With DFT-PBEsol, we obtain for ordered CdS₀.₅Te₀.₅ (R-3m, #166) (remark: without LO-TO splitting) a highest optical phonon frequency at Γ of 228 cm^-1.

Calculations on CuAu I with EAM (force field) (remark: without LO-TO splitting) yield a highest optical phonon frequency at Γ of 214 cm^-1.